Computed values

rev-vdW-DF2 run on AlH2 + NiCl2 → AlH2Cl + NiCl reaction with all species adsorbed on Al-terminated Ni2Al3(10-11) finished: Ni-Cl distance in the transition state (breaking bond) = 2.63 Å, Al-Cl distance in the transition state (forming bond) = 3.13 Å, magnitude of the transition state's imaginary frequency (rigid slab) = 109 cm-1, net Bader charge on the adsorbate in the transition state = -3.46 e, zero-point correction to the forward barrier = -0.01 eV
rev-vdW-DF2 run on reaction Ni(tmeda)Cl2* + Al* → Ni(tmeda)Cl* + AlCl* on Al-terminated NiAl(100), tmeda: tetramethylethylenediamine (remark: the barrier may be too low, as DFT didn't follow the whole path; the barrier may be far too high, as the path may not begin at the reactant's lowest pose) finished: Ni-Cl distance in the transition state (breaking bond) = 4.18 Å, Cl-Al distance in the transition state (forming bond) = 3.24 Å, magnitude of the transition state's imaginary frequency (rigid slab) = 28 cm-1, net Bader charge on the adsorbate in the transition state = -2.43 e, zero-point correction to the forward barrier = -0.05 eV